Compound, Space group, Functional, Mean atomic volume [Å^3/atom]
orthorhombic BaPdSn3, "Fmm2, orthorhombic", DFT (r2SCAN), 27.3